SiSeS (space group P2_1/c) was studied in HSE, where its calculated band gap equals 3.9 eV.

a (11-22)-oriented SrPd4Si surface (space group P6/mmm) was studied in r²SCAN, where its work function equals 3.8 eV.

In3AlP4 (space group I-42m) was studied in r2SCAN+rVV10, where its shear modulus equals 38 GPa and its Young's modulus equals 97 GPa.

a (10-11)-oriented LaCo4B surface (space group P6/mmm) was studied in r²SCAN, where its work function equals 3.3 eV.

Within r²SCAN, a (211)-oriented Heusler Co2FeGe surface (space group Fm-3m) is found to have a surface energy of 2.3 J/m².

Within r²SCAN, Zr4Co2In4Sb (space group P2/m) is found to have a calculated band gap of 0.0 eV.

Ba2Cu2O3 (space group C2/m) was studied in r²SCAN, where its formation energy equals -1.8 eV per atom.

a (011)-oriented SrZrSi2O7 surface (space group P2_1/c) was studied in r²SCAN, where its surface energy equals 1.1 J/m².

Within HSE, SrCa2Ti2O7 (space group I4/mmm) is found to have a calculated least direct gap of 3.76 eV.

Within r²SCAN, LiHoW2O8 (space group P2/c) is found to have a density of 7.66 g/cm³ and an energy above competing phases of -19 meV/atom.

Sr2Ga2O5 (space group Ima2) was studied in r²SCAN, where its formation energy equals -2.6 eV per atom.

Within r²SCAN, SrMgO2 (space group Pnma) is found to have a net magnetic moment of 0.0 μB per atom.

Zr3GeO8 (space group I-42m) was studied in HSE, where its calculated least direct gap equals 5.92 eV.

LiMn10O20 (space group C2/c) was studied in r2SCAN+U, where its shear modulus equals 72 GPa and its Young's modulus equals 180 GPa.

Within r2SCAN+U, BiCu7O12 (space group Im-3) is found to have a shear modulus of 95 GPa and a Young's modulus of 245 GPa.

Within HSE, Ni2GeO4 (space group Fd-3m) is found to have a volume of 10 Å³ per atom.